First-principles data

Cr on In's site in zinc-blende InAs in F-43m (charge +1, 2 unpaired electrons, no free-carrier scattering, 1e20 defects/cm³) was studied in PBEsol (partly with r²SCAN force constants) + T-matrix and Boltzmann transport (remark: the same calculation in r2SCAN missed its lab check on dopants that give free carriers; the defect's scattering is probably a little low; leaves out scattering by the defect's spin or reorientation; the host's gap nearly or wholly closes in this functional; sensitive to a small gap between the defect's levels), where its average phonon-defect scattering rate at 0.5 THz equals 0.17 ns⁻¹, its average phonon-defect scattering rate at 1 THz equals 5.4 ns⁻¹, its average phonon-defect scattering rate at 1.5 THz equals 41 ns⁻¹ and its average phonon-defect scattering rate at 2 THz equals 67 ns⁻¹. A Cu interstitial defect in α-alumina in R$\bar{3}$c, #167 (q = +2, 1 unpaired spin, defect density 1e20 cm⁻³, without phonon-carrier scattering) was studied in r²SCAN + T-matrix and Boltzmann transport (remark: this method missed its lab check on dopants that give free carriers; the defect's scattering is probably a little low; leaves out scattering by the defect's spin or reorientation), where its average phonon-defect scattering rate at 2 THz equals 36 ns⁻¹, its average phonon-defect scattering rate at 3 THz equals 350 ns⁻¹, its average phonon-defect scattering rate at 4 THz equals 210 ns⁻¹, its average phonon-defect scattering rate at 6 THz equals 220 ns⁻¹, its average phonon-defect scattering rate at 8 THz equals 200 ns⁻¹ and its average phonon-defect scattering rate at 12 THz equals 190 ns⁻¹.